[HSE06 on r2SCAN geometries] a-InGaZnO4, O atom (bonded to 1 In, 1 Ga and 1 Zn; 3.40 Å from the defect) at an O vacancy holding one H (charge -1; as H on metal; the missing O was bonded to 3 In and 1 Zn; nearest metals Zn at 1.5 Å, Zn at 1.7 Å, Zn at 1.8 Å, Zn at 2.4 Å and Zn at 3.2 Å) (remark: such values missed their lab check; a learned potential made the glass; metals trap two of the electrons, and in HSE06 such forms are almost never as stable as charge +1; includes a lasting rearrangement of the glass): quadrupole coupling C_Q of ¹⁷O = 4.77 MHz